First-principles data

With LDA, we obtain for Mg3Co4Ga (P4/mmm) a density of states within about 0.2 eV of the Fermi energy of 1.209 states/eV per atom, a near-E_F spin polarization of -52.13 % and a largest single-site spin moment (m_max) of 0.643 μ_B.
With PET-OMat-S+D3(BJ) (machine-learned potential), we obtain for In3Al2PSb4 (Cm) a Hill-averaged shear modulus G_H of 23.66 GPa, an aggregate Young's modulus Y (VRH) of 61.23 GPa, a Hill-averaged Poisson ratio of 0.294, a Vickers hardness H_V from an empirical formula of 3.572 GPa, a v_L (polycrystal) of 4.009 km/s and a polycrystalline transverse sound velocity of 2.165 km/s.
With PET-OMAD-S+D3(BJ) (machine-learned potential), we obtain for InGa6P3As4 (R3m) a lowest ω_opt(Γ) (< 0 if imaginary) of 32.17 cm-1.
With LDA, we obtain for Ga2TeS (P4/mmm) (at 3 GPa) an average Fermi velocity of 9.033 10⁵ m/s.
Calculations on BiSF (P63mc) (on the lattice of BiSeF) with r2SCAN+D3(BJ) yield a calculated E_g^dir of 2.244 eV.
Calculations on ZrSiS4 (#141) with HSE06 yield a calculated E_g^dir of 2.707 eV, a Hill-averaged shear modulus G_H of 44.04 GPa, an aggregate Young's modulus Y (VRH) of 113.3 GPa, a second-order elastic constant C11 of 142.9 GPa, a second-order elastic constant C12 of 30.63 GPa and a second-order elastic constant C13 of 62.64 GPa.
With M06, we obtain for BaNa2HfSe4 (#121) a calculated E_g^dir of 4.028 eV.
With r2SCAN+D3(BJ)-ATM, we obtain for Ca2Ti2SnO8 (#12) (-3% uniaxial strain along [001]) (remark: doubtful) a hole effective mass (harmonic mean over directions) of 2.606 m_e.
With PBEsol, we obtain for Co2PtNi3 (#156) (-3.6% biaxial strain in the (0001) plane) a net spin moment of 0.89 μ_B/atom.
Calculations on C7H11NO5 (P-1) with HSE06+D3(BJ) (remark: doubtful: the cell may not be fully relaxed) yield a calculated band gap E_g of 3.85 eV.
With PET-OMat-S (machine-learned potential), we obtain for La6InSe8 (Fm-3m) an incompressibility of 55 GPa.
With HSE06+D3(BJ), we obtain for C10H24P2O4 (#12) a CBM effective mass of 1.83 m_e.
With LAK, we obtain for LuBiH2O2S2 (#6) (on the lattice of YLuH2O2S2) a CBM effective mass of 0.46 m_e.
With HSEsol, we obtain for TiCo6Ge5 (#65) a net spin moment of 0.52 μ_B/atom.
With PBEsol, we obtain for Ba2GaO3Br (#129) a static dielectric constant κ of 16.6.
Calculations on VCrFe4Pt18 (#139) with PBEsol (remark: not the ground state) yield a density of states within about 0.4 eV of the Fermi energy of 1.114 states/eV per atom, a near-E_F spin polarization of -13.64 % and a largest single-site spin moment (m_max) of 3.338 μ_B.